Calculations on Hf substituting for Ti (Hf(Ti)) in Al2Nb2Ti (P4/mbm) (1 in every 6 substituted) with HISS yield a N(E) within ~0.4 eV of EF of 0.469 states/eV per atom.
With r²SCAN, we obtain for the neutral Y vacancy (V(Y)) in La2SnY (P4/mmm) (32-atom host supercell) a N(E) within ~0.4 eV of EF of 1.177 states/eV per atom.
Calculations on S substituting for Te (S(Te)) in CuSc4Te (P2_1/m) (1 in every 4 substituted) with LDA yield a N(E) within ~0.4 eV of EF of 1.149 states/eV per atom.
With r²SCAN, we obtain for a neutral Ti-on-Cu antisite (Ti(Cu)) (9-fold site) in Cu4MgTi (P4/mmm) (24-atom host supercell) a N(E) within ~0.4 eV of EF of 0.526 states/eV per atom, a DOS spin polarization near EF of 17.03 % and a maximum local spin moment of 1.127 μ_B.
With r²SCAN, we obtain for Pt substituting for Co (Pt(Co)) in L21 Co2FeGe (1 in every 16 substituted) (remark: doubtful: the average over energy may be far from the value at the Fermi level itself, and can even change the other way) a N(E) within ~0.4 eV of EF of 0.392 states/eV per atom and a DOS spin polarization near EF of -25.43 %.
Calculations on Cd substituting for Fe (site 2 of 2) in 6H-BaFeO3 (P63/mmc) (1 in 6) with r2SCAN+rVV10 yield a N(E) within ~0.4 eV of EF of 0.150 states/eV per atom, a DOS spin polarization near EF of -6.27 %, a net spin magnetic moment per cell of 17.99 μ_B and a maximum local spin moment of 3.746 μ_B.
Calculations on a neutral Ta-on-Pt antisite (Ta(Pt)) (next to 8 Pt and 4 V) in Pt6TaV (P4/mmm) (32-atom host supercell) with mTASK yield a N(E) within ~0.4 eV of EF of 0.601 states/eV per atom, a DOS spin polarization near EF of 52.35 %, a net spin magnetic moment per cell of 11.03 μ_B and a maximum local spin moment of 2.505 μ_B.
With r2SCAN-L, we obtain for a neutral Bi-on-Cd antisite (Bi(Cd)) (site 2 of 2) in BiCdSb (P1) (36-atom host supercell) a N(E) within ~0.4 eV of EF of 0.414 states/eV per atom.
With r²SCAN, we obtain for AuCuSn2 (P-3m1) a N(E) within ~0.4 eV of EF of 0.312 states/eV per atom.
Calculations on the neutral Hf vacancy (V(Hf)) in CHf2Sb (P6_3/mmc) (32-atom host supercell) with SCAN yield a N(E) within ~0.4 eV of EF of 0.427 states/eV per atom.
Calculations on Al substituting for Si in Zr2Ti2GeSi (P4mm) (1 in 4) with r²SCAN yield a N(E) within ~0.4 eV of EF of 0.830 states/eV per atom.
Calculations on Pt substituting for Ni (Pt(Ni)) (5-fold site) in CuNi3Sb4Sr2 (C222) (1 in every 9 substituted) with r²SCAN yield a N(E) within ~0.4 eV of EF of 0.475 states/eV per atom.
Calculations on Ga8TaTe7 (P-3m1) (distant dopant pair) with r2SCAN+D3(BJ) yield a N(E) within ~0.4 eV of EF of 0.219 states/eV per atom and an E_int of the pair (< 0 for attraction) of -3.432 eV.
With PBEsol, we obtain for Fe4Ga3Ge (P4/mmm) a N(E) within ~0.4 eV of EF of 1.025 states/eV per atom, a DOS spin polarization near EF of -38.09 % and a maximum local spin moment of 0.723 μ_B.
Calculations on a neutral Co-on-Yb antisite (Co(Yb)) in C15 Co2Yb (24-atom host supercell) with AM05 (remark: 4f moments left out) yield a N(E) within ~0.4 eV of EF of 1.280 states/eV per atom, a DOS spin polarization near EF of -67.23 %, a net spin magnetic moment per cell of 22.71 μ_B and a maximum local spin moment of 1.822 μ_B.
With mBEEF, we obtain for SrZn3Sb3 (R-3) (remark: doubtful) a N(E) within ~0.4 eV of EF of 0.370 states/eV per atom.
Calculations on a neutral Ta-on-Mo antisite (Ta(Mo)) in C5MoSi2Ta2 (P3m1) (40-atom host supercell) with r²SCAN yield a N(E) within ~0.4 eV of EF of 0.392 states/eV per atom.
With HSE06, we obtain for Ca substituting for Sr (Ca(Sr)) (20-fold site) in Cu3Sr (C2/m) (1 in every 9 substituted) a N(E) within ~0.4 eV of EF of 0.351 states/eV per atom.
Calculations on a neutral Ti vacancy (site 1 of 4) in Ti8Al3 (C2/m) (33-atom cell) with HSE06 yield a N(E) within ~0.4 eV of EF of 0.684 states/eV per atom.
Calculations on Cr substituting for vanadium (Cr(V)) in D022 vanadium trialuminide (I4/mmm) (1 in every 9 substituted) with HSE06 yield a N(E) within ~0.4 eV of EF of 0.155 states/eV per atom, a DOS spin polarization near EF of -9.43 %, a net spin magnetic moment per cell of 1.426 μ_B and a maximum local spin moment of 2.882 μ_B.
With r²SCAN, we obtain for BaCoO6SrU (F-43m) (remark: doubtful) a N(E) within ~0.4 eV of EF of 0.475 states/eV per atom and a DOS spin polarization near EF of -70.44 %.
Calculations on the neutral Ir vacancy (V(Ir)) (site 3 of 3) in B4Ca2Ir5 (Fmmm) (44-atom host supercell) with HSE06 yield a N(E) within ~0.4 eV of EF of 0.244 states/eV per atom.
With HSE06, we obtain for AgAu4Sn3Sr2 (P-4m2) a N(E) within ~0.4 eV of EF of 0.317 states/eV per atom.
Calculations on a neutral Y vacancy (next to 1 C, 1 N and 4 O) in Y4CNO2 (I4/mmm) (32-atom cell) with MS0 yield a N(E) within ~0.4 eV of EF of 0.107 states/eV per atom.